DFT results

When NiBe (Pm-3m) (r2SCAN structure) is calculated with LAK (remark: the lattice has imaginary phonons at 295 K in one or more functionals), the ρ₀ × λ, isotropic constant electron mean free path is 8.64 ×10⁻¹⁶ Ω m².